DFT results

| Crystal | System | Method | Remark | Result |
|---|---|---|---|---|
| the reaction Al(CH3CH(CH2)CH3)2(EtCp)* → Al(CH3CH(CH2)CH3)(EtCp)* + CH3CH(CH2)CH3* on Al-terminated RuAl(100) | - | harmonic transition-state theory on RPBE//rev-vdW-DF2 | - | log10 of the forward rate constant in s⁻¹ (200 °C) 4.9; log10 of the forward rate constant in s⁻¹ (300 °C) 6.1; log10 of the forward rate constant in s⁻¹ (400 °C) 6.9; log10 of the backward rate constant in s⁻¹ (300 °C, per site at unit coverages) 5.0; log10 of the reaction probability per collision from the gas (300 °C) -14.6 |
| splitting of surface-bound CH$_{2}$N into surface-bound HCN and one hydrogen adatom on the (001) face of beta-Mo$_{2}$N terminated by molybdenum and nitrogen | - | harmonic transition-state theory on optB88-vdW//rev-vdW-DF2 | the same calculation in rev-vdW-DF2 missed its lab check on barriers | log10 of the forward rate constant in s⁻¹ (200 °C) 9.3; log10 of the forward rate constant in s⁻¹ (300 °C) 10.0; log10 of the forward rate constant in s⁻¹ (400 °C) 10.5; log10 of the backward rate constant in s⁻¹ (300 °C, per site at unit coverages) 8.7 |
| dissociation of adsorbed CH$_{3}$C(CH$_{3}$)NH$_{2}$ into adsorbed CH$_{3}$C(CH$_{3}$)NH and H on Rh(111) | - | harmonic transition-state theory on rev-vdW-DF2 | this method missed its lab check on barriers | log10 of the forward rate constant in s⁻¹ (200 °C) 1.9; log10 of the forward rate constant in s⁻¹ (300 °C) 3.8; log10 of the forward rate constant in s⁻¹ (400 °C) 5.2; log10 of the backward rate constant in s⁻¹ (300 °C, per site at unit coverages) 2.0 |
| elementary step Me-amd_ads + CH$_{3}$OH_ads → HMe-amd_ads + CH$_{3}$O_ads on the (10-11) facet of Ru | HMe-amd: N,N'-dimethylacetamidine, Me-amd: N,N'-dimethylacetamidinate | harmonic transition-state theory on r2SCAN+rVV10//rev-vdW-DF2 | the same calculation in rev-vdW-DF2 missed its lab check on barriers | log10 of the forward rate constant in s⁻¹ (200 °C, per site at unit coverages) 9.0; log10 of the forward rate constant in s⁻¹ (300 °C, per site at unit coverages) 9.5; log10 of the forward rate constant in s⁻¹ (400 °C, per site at unit coverages) 9.8; log10 of the backward rate constant in s⁻¹ (300 °C, per site at unit coverages) 6.3 |